## bilayer of PtSSe (Se-Pt-S from the bottom) on H-MoTe2 midway between AbA BaC and AbA CbA stacking, sites lettered from the bottom, anions in capitals, strained to a common lattice
r2SCAN+rVV10 results
remark: not checked against measurements
energy measured from that of the AbA BaC registry: 25.44 meV per unit cell
interlayer spacing d (between the facing atomic planes): 3.506 Å
Δφ (electrostatic potential in vacuum, above minus below): -835.4 mV